Computed values

formula; space group; system; theory; result
MgZn2P2; P-3m1; -; derived from AMSET without the carriers' screening of phonons (r2SCAN's bands fitted to HSE06's, with spin-orbit coupling), and from the phonons' Boltzmann equation (r2SCAN); peak figure of merit with holes at 900 K for the lattice scaled from 300 K 1.017
Cs2ZnI4; Pnma; -; r2SCAN; "density 4.16 g/cm³; energy above competing phases -9 meV/atom; cohesive energy 2.50 eV/atom"
Ba3TaAs3O; Pnma; -; r2SCAN+rVV10; "density 5.47 g/cm³; energy above competing phases -65 meV/atom; cohesive energy 5.08 eV/atom"
LiMn3Cl8; C2/m; -; r2SCAN+rVV10; volume 21.6 Å³ per atom
Ca2SnO4; Pbam; -; r2SCAN+rVV10; "density 4.84 g/cm³; energy above competing phases -24 meV/atom; cohesive energy 5.56 eV/atom"
MgCdS2; I-42d; -; HSEsol; "electronic permittivity 4.47; lowest optical vibration at Γ 70 cm⁻¹; highest vibration at Γ, with the longitudinal shift 399 cm⁻¹"
TbAl2Si2; P-3m1; -; r2SCAN; "resistivity at 300 K of a square wire 8 nm wide in r2SCAN, with any correction for spin-orbit coupling 20.8 μΩ cm; Drude lifetime of the electrons at 300 K 14.1 fs; phonon-limited resistivity at 77 K by Ziman's formula in r2SCAN, with any correction for spin-orbit coupling 2.13 μΩ cm; plasma energy in r2SCAN 4.73 eV; rise of the phonon-limited resistivity with temperature at 300 K in r2SCAN, with any correction for spin-orbit coupling 0.386 % per K; ratio of the highest to the lowest resistivity by direction in r2SCAN, with any correction for spin-orbit coupling 10.03"
Bi2SeS2; R3m; wavelength: 940, thickness: 800, diameter: 10, bias: 2.8, gap: HSE06, bands: hse06; a photodiode's simulation (drift-diffusion, with HSE06's gap and carriers and r2SCAN+rVV10's spectrum); "photodiode bandwidth 22.29 GHz; quantum efficiency at 940 nm 88 %; bandwidth-efficiency product 19.57 GHz; saturation current density 17291.4 A/cm²"
Ca3HgO4; Pmmn; -; r2SCAN's bands fitted to HSE06's (with spin-orbit coupling); band gap of the bands used, in HSE06 with spin-orbit coupling 1.75 eV
Cd3ZnS4; I-42m; -; r2SCAN; bulk modulus 65 GPa
Hg2BeTe3; Cc; -; HSE06; "theoretical least direct gap 1.10 eV; theoretical band gap with spin-orbit coupling 0.82 eV"
LaFeGe3; I4mm; (100) slab; r2SCAN; surface energy 0.96 J/m²